Computed values

Calculations on CaMgRh$_{2}$O$_{2}$ (space group Fmmm, No. 69) with SevenNet-l3i5 (machine-learned potential) (remark: doubtful: it relaxed to a cell whose proportions differ from the given one's by over 8%) yield a ΔE$_{f}$ of -1.00 eV per atom.

Calculations on Sc2GeTe (space group P63/mmc) (+1.2% uniaxial strain along [11-20]) with LDA yield a calculated band-gap energy of 0.00 eV.

Calculations on Cu$_{4}$SnPbTe$_{6}$ (space group Cm, No. 8) with PET-OMat-S (machine-learned potential) yield a Voigt–Reuss–Hill shear modulus of 13.92 GPa, an E$_{VRH}$ of 37.79 GPa, a highest zone-center phonon frequency of the computed cell of 173.3 cm-1, a ΔH$_{mix}$ relative to Cu$_{2}$SnTe$_{3}$ (Imm2) and Cu$_{2}$PbTe$_{3}$ (Imm2) of -0.301 meV per atom, a Poisson's ratio from the Hill-averaged bulk and shear moduli of 0.357 and a polycrystalline P-wave velocity of 3.170 km/s.

With GAM, we obtain for Ba2Nb2Se2OF2 (space group I4/mmm) (remark: doubtful) a mean density of states in a window of roughly ±0.2 eV centred on E$_{F}$ of 0.509 states/eV per atom.

With HSE06, we obtain for LaAgMgAl$_{4}$ (space group P4/mmm, No. 123) a calculated band-gap energy of 0.00 eV.

Calculations on BFCl$_{2}$ (space group Cmcm, No. 63) (at 3 GPa) with r2SCAN+D3(BJ) yield a min. optical phonon freq. at Γ (imag. as negative) of 58.36 cm-1.

Calculations on Li$_{2}$SiS$_{3}$ (space group Cmc2$_{1}$, No. 36) (at 6 GPa) with r2SCAN+D3(BJ) yield a low-frequency dielectric constant of 6.3.

With PET-MAD-S 1.6 (machine-learned potential), we obtain for CdHgSnGeAs4 (space group I-4) a Voigt–Reuss–Hill shear modulus of 25.92 GPa, an E$_{VRH}$ of 67.77 GPa, a highest zone-center phonon frequency of the computed cell of 254.2 cm-1, a ΔH$_{mix}$ relative to Cd$_{2}$SnGeAs$_{4}$ (I-42m) and Hg$_{2}$SnGeAs$_{4}$ (I-42m) of -0.623 meV per atom, a Poisson's ratio from the Hill-averaged bulk and shear moduli of 0.307 and a polycrystalline P-wave velocity of 3.875 km/s.

Calculations on ZrRuFeSn (space group F-43m, No. 216) with LDA yield a min. optical phonon freq. at Γ (imag. as negative) of 198.2 cm-1.

With PET-MAD-S 1.6 (machine-learned potential), we obtain for Ti3Pd2 (space group I4/mmm) an elastic constant C$_{44}$ of 80.38 GPa, a Poisson's ratio from the Hill-averaged bulk and shear moduli of 0.327, a polycrystalline P-wave velocity of 5.107 km/s, a transverse sound velocity v$_{t}$ of the polycrystalline aggregate of 2.592 km/s and a Θ$_{D}$ (elastic) of 343.0 K.

With PBEsol, we obtain for Sc3SbS3 (space group Cm) a ΔE$_{f}$ of -1.24 eV per atom.

Calculations on Ca$_{6}$Se$_{3}$O$_{2}$ (space group C2/m, No. 12) with N12-SX yield a calculated direct gap E$_{g}$,dir of 1.094 eV.

Calculations on BaSr$_{2}$Mg (space group Fm-3m, No. 225) with vdW-DF3-opt2 (remark: doubtful) yield a mean density of states in a window of roughly ±0.2 eV centred on E$_{F}$ of 0.992 states/eV per atom and an average Fermi velocity of 3.000 10⁵ m/s.

Calculations on Au2RuBr6 (space group R-3) (on the lattice of Ag2RuBr6) with TM yield a magnetization M of 0.20 Bohr magnetons per atom.

Calculations on Cd$_{3}$Zn$_{4}$Se$_{7}$ (space group R3m, No. 160) with PBEsol yield a bulk modulus of 58 GPa.

Calculations on Ta5Mo (space group P4/mmm) with BLYP yield a mean density of states in a window of roughly ±0.2 eV centred on E$_{F}$ of 1.235 states/eV per atom.